Calculated properties

| Compound | Symmetry | Case | Method | Remark | Result |
|---|---|---|---|---|---|
| intermetallic Fe2Co3Ni4(001) surface | C2/m | film 10.5 angstroms in thickness | r2SCAN meta-GGA | - | surface energy 2.49 J/m2 |
| SnSSe | P63mc | ultrathin sheet, 2-layer slab | rev-vdW-DF2 | doubtful | electron affinity 5.92 eV |
| cobalt palladium antimonide (CoPdSb2) | P-3m1 | - | PET-OMat-S (machine-learned potential) | - | formation energy -0.28 eV/atom |
| BaAg2SiSe2Te2 | Fmm2 | - | SCAN | - | mean electron effective mass 0.16 m_e |
| Ba2CuGeSi2 | Fmmm | neutral point defect Cu_Si, relative to the pure elements, supercell of 24 atoms | PET-OMAD-S (machine-learned potential) | - | formation energy 1.29 eV |
| ordered In0.8Ga0.2As0.6Sb0.4(010) surface | Cm | film 8.7 angstroms in thickness | HSE06 hybrid DFT | doubtful: it includes the strain energy of another functional's geometry | surface energy 0.44 J/m2 |
| lithium barium tantalum oxide (LiBa4Ta3O12) | Im-3m | neutral point defect V_O (6-fold site), 40-atom supercell | HSE06 hybrid DFT | - | calculated widest gap near the Fermi level 2.322 eV; calculated gap between filled and empty levels 1.142 eV |
| silver bismuth selenide (Ag3BiSe4) | C2/m | point defect S_Se (next to 4 Ag and 2 Bi), 1 of 16 replaced | HSE06 hybrid DFT | doubtful: it includes the strain energy of another functional's geometry | substitution energy 0.24 eV |
| lanthanum cobalt palladium phosphide (LaCoPdP2) | - | thin (110)-oriented layer, ~8 Å slab cut parallel to the {100} planes of the tetragonal parent structure | HSE06 hybrid DFT | - | calculated band gap 0.00 eV |
| Cs2TlTiBr6 | I4/mmm | I substituting for Br, 1 in 18 | DFT (PBEsol) | - | net spin moment of the cell 3 μB; largest spin moment on one atom 0.871 μB |
| zinc indium antimonide (Zn2InSb2) | P-3m1 | (11-20)-oriented surface, film 4.3 angstroms in thickness | SevenNet-0 (machine-learned potential) | - | surface energy 0.23 J/m2 |
| Cs2AgBiCl6 double perovskite | Fm-3m | point defect Pb_Ag, 1 of 4 replaced | DFT (PBEsol) | doubtful | substitution energy 0.40 eV |
| HfPt4S2Se8 | Cm | ultrathin sheet, 2-layer slab | rVV10 | doubtful | ionization energy 5.27 eV |
| Ba2Cu4GeSb3 | P-4m2 | neutral point defect V_Cu (site 3 of 3), relative to the pure elements, supercell of 30 atoms | PET-OMat-S (machine-learned potential) | - | formation energy 0.51 eV |
| ordered AlP0.25As0.25Sb0.5 | Cm | - | MACE-MPA-0 (machine-learned potential) | - | lowest optical phonon at the zone centre (negative if imaginary) 61.69 cm⁻¹ |
| niobium selenide (NbSe2) | P63/mmc | point defect Zn_Nb (site 1 of 2), 1 of 12 replaced | HSE06+D3(BJ) | - | density of states within about 0.4 eV of the Fermi level 0.470 states/eV per atom |